reaction Sc(cyclo[C(CH2)CHCHCHCH])(MeCp)* → Sc(MeCp)* + cyclo[C(CH2)CHCHCHCH]* on Sc/Si-terminated ScSi(010) (axes c < a < b) by rev-vdW-DF2 (remark: DFT didn't follow the whole path) => Sc–C distance in the transition state, breaking bond 3.55 Å, magnitude of the imaginary vibrational wavenumber at the saddle point, slab kept rigid 56 cm-1, net atomic Bader charges summed over the adsorbate in the transition state -1.11 e, ΔE_ZPE‡ for the forward reaction -0.10 eV